First-principles data

* wurtzite ZnO in P63mc, vacancy of Zn, charge +1, spin 3/2, about C3v symmetry, nucleus: Zn with 4 O at 1.91 to 2.00 Å, 3.29 Å from the atom with the most spin, mean of 3 alike: PBEsol on HSE06 geometries (remark: the isotropic part lacks core polarization) isotropic part of the zinc-67 hyperfine coupling -3.10 MHz, ⁶⁷Zn anisotropic hyperfine constant b (A∥ = a + 2b) -0.45 MHz
* InGaZnO<sub>4</sub> in P2/m, #10, Si–vacancy complex (Si<sub>Ga</sub>–Va<sub>Zn</sub>), Ga and Zn ordered in rows, charge 0, spin 1/2, about C1 symmetry, nucleus: Zn with 4 O at 1.97 to 1.99 Å, 1.99 Å from the atom with the most spin: PBEsol on HSE06 geometries (remark: this charge is never the stable one; the isotropic part lacks core polarization) isotropic part of the zinc-67 hyperfine coupling -14.8 MHz, ⁶⁷Zn anisotropic hyperfine constant b (A∥ = a + 2b) -1.63 MHz